Calculated properties

intermetallic IrCuAl2 (Cmme)
functional: N12
V/N: 13.2 Å^3/atom